tetragonal Sn4AuPd3Ba2 (P-4m2), neutral Au-on-Pd antisite defect (4-fold site), 30-atom host supercell, chemical potentials taken from the elemental phases | vdW-DF2 (remark: doubtful: it includes the strain energy of another functional's geometry) | E_form: 0.39 eV
SrPbH6 (R-3) | r²SCAN-L | computed bandgap energy: 0.00 eV
BaMg2AuAg (I4mm) | r2SCAN meta-GGA | a-axis length: 4.497 Å | unit-cell edge length c: 12.78 Å | mass per unit volume: 6.304 g/cc | mean nearest-neighbour distance: 2.943 Å | separation of the closest pair of atoms: 2.782 Å
(100) orthorhombic Al2InAsSb2 surface (Imm2), 10.8 Å thick film | HISS+SOC | valence band maximum below the vacuum level: 5.54 eV
Ca5Ir3S12 (P-62m) | HSE06 hybrid DFT | DOS near E_F (about ±0.4 eV): 0.402 states/eV per atom
tetragonal GaCo2Ir2Mn2Si (P-4m2) | PBEsol+DMFT | largest long-lived d-shell local moment in the paramagnetic state: 3.626 μB | largest instantaneous d-electron local moment: 3.775 μB
Tl2ZnF4 (I4/mmm) | optB86b-vdW (remark: doubtful: it includes the strain energy of another functional's geometry) | formation enthalpy: -2.10 eV atom⁻¹
K2CuCoH6, (11-20) film, about 11 Å thick (on the ordered crystal's own axes), with Cl for the outermost H | DFT (PBEsol) | valence band maximum below the vacuum level: 5.20 eV
SnSSe, As-for-S substitution in a sheet, substitution level 1/12 | HSE12 | valence band maximum below the vacuum level: 6.81 eV
Ca2AlNbO6 (P21/c), (010) surface, 8.1 Å film | r²SCAN+D3(BJ) | computed bandgap energy: 3.09 eV
(010) monoclinic GaAuAg2F6 surface (C2/m), 8.5 Å thick film | HSE06 hybrid DFT | computed bandgap energy: 3.26 eV
tetragonal VScYAsO8 (I-4m2) | LDA+U | harmonic average of the effective mass of holes over crystal directions: 3.657 m₀